First-principles data

Task: estimate the r2SCAN on r2SCAN+rVV10 geometries result for a surface Zn atom (bonded to 3 O, and to Cl of the adsorbate; 1.4 Å below the adsorbate-free surface's top heavy atom) beside the adsorbed product of the step O-H* + AlCl3 → O-AlCl2* + HCl on hydroxylated wurtzite ZnO(0001), with 5.6 bridging OH per nm² (coverage 0.92 per nm²) (remark: the slab has an unscreened polarization field; the product may have lower forms).
Answer: Bader charge of Zn (ground state) 1.25 e and Bader charge of Zn (with the core hole, counting its charge) 1.82 e